detachment of the C(CHCH3)CHCHCHCHCH ring from Mo(cyclo[C(CHCH3)CHCHCHCHCH])* on Mo(111), with both the ring and Mo remaining adsorbed
functional: RPBE//rev-vdW-DF2
remark: a much lower path may exist; an earlier saddle may be higher; no saddle, and the path may rise further
activation energy along the proposed path, from the adsorbed reactant: 1.66 eV